DFT results

[LDA] Ag1 C1 N1 O1 (P21/m), As incorporated on the N sublattice (As_N), 1 in every 8 substituted (remark: doubtful: it includes the strain energy of another functional's geometry): substitution energy = 1.94 eV
[GGA-PBEsol] wadsleyite (Mg2SiO4), B incorporated on the Si sublattice (B_Si), 1 in every 4 substituted: substitution energy = 4.40 eV
[LDA] MoIr3 (P63/mmc), Ta substituting for Mo, 1 in 6 (remark: doubtful: it includes the strain energy of another functional's geometry): substitution energy = -1.29 eV
[mBEEF] AgCu2PS4 (Pmn21), Sb substituting for S (site 1 of 3), 1 in 16 (remark: doubtful: it includes the strain energy of another functional's geometry): substitution energy = 1.89 eV